We ran r2SCAN on Y2Ni3RhGa4 (P-4m2) and found that its colour CIELAB (L*) is 80, its colour CIELAB (a*) is 2, its colour CIELAB (b*) is 5 and its colour CIELAB (C*) is 5.

We ran r2SCAN on Y2SCl4 (No. 15) and found that its mean Bader basin volume (Y) is 14.2 Å³, its mean Bader basin volume (S) is 26.6 Å³ and its mean Bader basin volume (Cl) is 27.1 Å³.

When La4NTeSe2 (No. 63) is calculated with r2SCAN+rVV10, the states at the Fermi level per eV per atom of its element (La 5d) is 1.04, the states at the Fermi level per eV per atom of its element (La 4f) is 0.13, the states at the Fermi level per eV per atom of its element (N 2p) is 0.12, the states at the Fermi level per eV per atom of its element (Te 5s) is 0.012, the states at the Fermi level per eV per atom of its element (Te 5p) is 0.032 and the states at the Fermi level per eV per atom of its element (Se 4p) is 0.069.

When Ag7In4Ga (No. 12) is calculated with r2SCAN, the electrons per atom (filled shells, Ga 4s) is 1.4, the band centre from the Fermi level (filled shells, Ga 4s) is -6.37 eV, the electrons per atom (filled shells, Ga 4p) is 2.2 and the band centre from the Fermi level (filled shells, Ga 4p) is -3.64 eV.

When AgGa6 (No. 123) is calculated with r2SCAN, the resistivity times mean free path along worst axis is 11.1 ×10⁻¹⁶ Ω m².

We ran HSE06 on K2PbSnSb2 (P3m1) and found that its computed band gap is 0.1 eV.

When RhPdGa (No. 107) is calculated with r2SCAN, the states at the Fermi level per eV per atom of its element (Rh 4d) is 0.78, the states at the Fermi level per eV per atom of its element (Pd 4d) is 0.36, the states at the Fermi level per eV per atom of its element (Ga 4s) is 0.052 and the states at the Fermi level per eV per atom of its element (Ga 4p) is 0.19.

When HfRhAl (P-62m) is calculated with r2SCAN, the shear modulus is 52.4 GPa, the Young's modulus is 142 GPa, the Poisson ratio is 0.36, the density is 10.2 g/cm³, the hydrostatic bulk modulus is 166 GPa and the universal anisotropy index is 2.1.

When ScZrP (Pnma) is calculated with r2SCAN, the mean Bader basin volume (Sc) is 11.7 Å³, the mean Bader basin volume (Zr) is 18.7 Å³ and the mean Bader basin volume (P) is 24.4 Å³.

We ran r2SCAN on Ca6AgGa5 (No. 65) and found that its interband ε2 (0.5 eV) is 59, its interband ε2 (0.75 eV) is 30, its interband ε2 (1 eV) is 18, its interband ε2 (1.25 eV) is 15, its interband ε2 (1.5 eV) is 13 and its interband ε2 (2 eV) is 9.9.

We ran HSE06 on Ca3Ga3Sn2O12 (No. 230) and found that its computed gap of one spin is 4.97 eV.

When C2H6Cl4STe (No. 14) is calculated with r2SCAN+rVV10, the formation energy is -0.4 eV per atom.